Calculated properties

SrSnO3/K0.5Na0.5NbO3, coherently strained to (001)-oriented K0.5Na0.5NbO3 / a dielectric-dependent hybrid+SOC (remark: this method failed a lab check: barrier for electrons) / electron barrier from the first layer into the second -0.869 eV
Fm-3m VH2(111) on R-3 ZnGeO3(0001) / r²SCAN+rVV10 with HSE06 band edges (remark: this method failed a lab check: a barrier's change between two metals on one substrate) / electron barrier 1.18 eV / hole barrier 3.28 eV
P4/mmm TiAlN2(001) [rock salt (100)] on Pnnm OsP2(101) / r²SCAN+rVV10 (remark: this method failed a lab check: work of separation) / work of separation 2.75 J/m²
Ni3Sn4 (20-1) [C2/m]/CaGeN2 (110) [I-42d] / r²SCAN+rVV10 (remark: this method failed a lab check: work of separation) / work of separation 1.48 J/m²
I4122 CdAs2(110) on Cmcm InBr(010) / r²SCAN+rVV10 with HSE06 band edges / valence offset (film less substrate) 0.01 eV / conduction offset (film less substrate) -0.39 eV
crystalline Hf3V/HfO2 interface / r2SCAN meta-GGA (remark: a learned potential made the glass) / work function of the parted electrode 3.905 eV / unrelaxed work of separation 4.164 J/m²
AlInAs2 (112) [P-4m2] [zincblende (110)] on a WS2 (0001) [P6_3/mmc] substrate / r²SCAN+rVV10 with HSE06 band edges / valence offset (film less substrate) 0.10 eV / conduction offset (film less substrate) 0.00 eV
LaGaO3 (110) [Pnma] on a Nb2O5 (100) [C2/c] substrate / r²SCAN+rVV10 with HSE06 band edges / valence offset (film less substrate) -0.33 eV / conduction offset (film less substrate) 1.07 eV
CdAs2 (100) [I4_122]/Bi2Se3 (0001) [R-3m] / r²SCAN+rVV10 / work of separation 0.29 J/m² / shortest distance across 2.76 Å / interface dipole -0.33 eV
Nb3Os on 6H-SiC(000-1) / r²SCAN with HSE06 band edges (remark: this method failed its lab check) / electron barrier 0.76 eV / hole barrier 2.15 eV
ZrN (100)/BiOBr monolayer junction / r²SCAN+rVV10 / unrelaxed work of separation 0.889 J/m² / spacing 2.937 Å / work function of the contact 2.182 eV / change of vacuum level on adding the sheet 1.821 eV
P63/mmc Hf(0001) on Cmc21 Ca3Ti2O7(100) / r²SCAN+rVV10 (remark: this method failed a lab check: work of separation) / work of separation 1.91 J/m²
Li2S (110) [Fm-3m]/HfO2 (110) [Pca2_1] / r²SCAN+rVV10 / work of separation 1.27 J/m² / shortest distance across 1.84 Å / interface dipole 0.32 eV
two-layer PtSe2 / r²SCAN+rVV10 (remark: this method failed a lab check: work of separation) / work of separation 0.337 J/m²
ZnSnP2 (110) [I-42d]/BeTe (110) [F-43m] / r²SCAN+rVV10 / work of separation 1.53 J/m² / shortest distance across 2.12 Å / interface dipole 0.12 eV
La2Hf2O7 (110) [Fd-3m]/Lu2WO6 (001) [P2/c] / r²SCAN+rVV10 / work of separation 1.77 J/m² / shortest distance across 1.90 Å / interface dipole -0.39 eV